First-principles data

CrP (chromium phosphide) (#109), (100) surface, thickness t = 10.5 Å / DFT (r2SCAN) (remark: doubtful: it includes the strain energy of another functional's geometry) / surface energy γ: 1.92 J/m²
Mg13Ag2 intermetallic (#2), Au atom occupying an Ag lattice site, 1-in-6 replacement / hybrid DFT (HSE06) / ΔE_sub: -0.91 eV